[HSE06@PBE] Mg2NF [I41/amd]: computed direct gap Eg,dir = 3.568 eV
[DFT-r2SCAN] yttrium indium bismuth oxide Y₃In₃Bi₂O₁₄ [C2] (remark: doubtful: the cell and its end members may not have kept one structure): mixing enthalpy with respect to Cmcm Y₃BiO₇ and Cmcm In₃BiO₇ = 9.273 meV atom⁻¹
[DFT-PBEsol] Pb₂Sn₂Se₂TeS [Cm], uniaxially strained by -1.6% along [010]: atomic volume = 27.6 Å³ per atom
[DFT-PBEsol] Ga₅Al₂As₄Sb₃ [R3m]: Hill shear modulus = 34.14 GPa, aggregate Young's modulus Y (VRH) = 86.13 GPa, C11 = 109.5 GPa, C12 = 38.35 GPa, C13 = 30.93 GPa, C33 = 122.2 GPa
[DFT (LDA)] magnesium phosphide MgP₂ [Pna2₁]: computed bandgap energy = 1.16 eV
[OFR2] ruthenium carbide Ru₂C [Pnnm]: atomic volume = 11.3 Å³ per atom
[DFT-HSE06] CdInAsTe [R3m]: computed direct gap Eg,dir = 0.345 eV
[DFT-HSE06] Ti10CdIn [C2/m], -3% uniaxial strain along [100]: minimum optical phonon frequency ω_min at the Γ point (imaginary modes negative) = 58.05 cm^-1
[DFT-PBEsol] MoNi₅ intermetallic [Cmmm], P = 4 GPa (remark: without LO-TO splitting): highest optical phonon frequency at Γ = 284 cm^-1
[DFT-PBEsol] calcium magnesium cadmium antimonide CaMgCdSb₂ [Cm]: atomic volume = 27.8 Å³ per atom
[DFT-PBEsol] Sc₃Co₂Ga intermetallic [P4/mmm]: minimum optical phonon frequency ω_min at the Γ point (imaginary modes negative) = 98.21 cm^-1
[DFT-r2SCAN] MgRuGe2O6 [C2/m], on the lattice of MgRuPb2O6: average DOS within approximately ±0.2 eV of the Fermi level = 0.324 states/eV per atom, spin polarization P close to the Fermi level = 19.04 %, largest on-site spin moment = 0.874 μ_B